DFT results

PBEsol+U run on orthorhombic GdCo3Ni2 [No. 65] (remark: not the ground state; doubtful: it includes the strain energy of another functional's geometry) finished: alloy formation enthalpy from the P6/mmm parent compounds GdNi5 and GdCo5 = 31.60 meV per atom